Simulation summary

With PBEsol on r2SCAN geometries, we obtain for interstitial Fe in NiSi2 (Fm-3m) (remark: not checked against measurements; it pushes an atom of Ni off its site) a solution energy (against bulk Fe) of -0.20 eV.